First-principles data

| compound | symmetry | system | theory | result |
|---|---|---|---|---|
| LiMnO2 | P-1, #2 | -3% biaxial strain in the (001) plane | r2SCAN meta-GGA | theoretical Eg 1.87 eV |
| Ti2CrMoAl12 | P4/mmm, #123 | - | GGA-PBE | total magnetic moment per atom 0.10 μB per atom |